First-principles data

* CsBaSb (P6_3/mmc), element: Ba: r2SCAN+rVV10 frequency of the softest of the zone-centre optic and cell-doubling modes from r2SCAN with van der Waals interactions 24 cm⁻¹
* CsRbPtP2 (Cmcm), element: Rb: r2SCAN+rVV10 frequency of the softest of the zone-centre optic and cell-doubling modes from r2SCAN with van der Waals interactions 21 cm⁻¹